1. Li3GaP2O8 [C2/m]: MGGAC effective mass of electrons 0.61 m₀
2. PbZnCd2Se2Te2 [#8]: HSE06 effective mass of electrons 0.22 m₀
3. TeSePtS6 [#8]: r2SCAN+D3(BJ) effective mass of electrons 0.56 m₀
4. KScIn2Br6 [#146]: PBEsol (remark: doubtful) effective mass of electrons 2.67 m₀
5. Zr2N2O [#139]: TASK (remark: doubtful) effective mass of electrons 0.38 m₀
6. CsRb3N6I2 [#75]: rMS-RPBEl (remark: doubtful) effective mass of electrons 0.78 m₀
7. RbKLaYO4 [#10]: WC effective mass of electrons 0.65 m₀
8. Cu2ZrSeS2 [#8]: r2SCAN effective mass of electrons 0.85 m₀
9. CsLi2AsBr6 [#148]: GAM effective mass of electrons 0.85 m₀
10. KInS2 [#156]: PBEsol effective mass of electrons 0.22 m₀
11. Cu2GaAlSeS3 [#1]: PBEsol effective mass of electrons 0.15 m₀
12. BaSr2Tl4O9 [#155]: HLE17 effective mass of electrons 0.37 m₀